First-principles data

| Formula | Symmetry | Case | Theory | Remark | Result |
|---|---|---|---|---|---|
| interstitial Cu in amorphous GeS<sub>2</sub> | - | ground-state site in each structural model, averaged over models | HSE06 on r2SCAN geometries | not checked against measurements; a learned potential made the glass; the guest binds to a flaw of the glass in some cells; a charge between them is left out, as it didn't stay on the guest | (+/-) CTL above the VBM 0.96 eV |
| amorphous InGaZnO<sub>4</sub> cooled from the melt at 3 K/ps | - | Zn atom (bonded to 5 O; 2.26 Å from the defect) at an O vacancy holding one H (charge -1; as H on metal; the missing O was bonded to 1 In, 1 Ga and 2 Zn; nearest metals Ga at 1.2 Å, Ga at 1.7 Å, Ga at 2.8 Å, Zn at 3.0 Å and In at 3.3 Å) | DFT-r2SCAN | not checked against measurements; a learned potential made the glass; it may ionize in a larger cell; metals trap two of the electrons, and in HSE06 such forms are almost never as stable as charge +1; without the cell's charged background, about 0.2 eV higher per unit of positive charge; with the core hole its sign may differ | Zn 1s binding energy shift in the initial-state approximation, relative to the Zn mean in the pristine film 0.09 eV; initial-state chemical shift of the Zn 1s XPS binding energy from the same atom's defect-free value 0.15 eV |
| surface reaction MoO(NH<sub>3</sub>)Cl<sub>3</sub>(ads) → MoO(HCl)(NH<sub>2</sub>)Cl<sub>2</sub>(ads) on Mo/N-terminated β-Mo<sub>2</sub>N(001) | - | - | rev-vdW-DF2 | this method missed its lab check | forward barrier E<sub>a</sub>,fwd, referenced to the adsorbed reactant 1.36 eV |
| alpha-Al2O3 | R-3c | interstitial H next to interstitial H, charge 0, Ci symmetry, local vibrational mode: the highest of 5, mainly a stretch of H-H | RPBE at r2SCAN's lattice | - | wave number within the harmonic approximation 4627 1/cm |